Calculated properties

* Si impurity at the Σ19 (331)/[1$\bar{1}$0] symmetric tilt boundary of fcc Cu, substitutional at Cu site, 3.59 solute atoms/nm²: r²SCAN closest Si-Cu approach 2.38 Å, shortest Si–Si interatomic distance 2.53 Å, Bader charge on the silicon solute 0.13 e, grain boundary expansion relative to the clean boundary, measured along the boundary normal 0.02 Å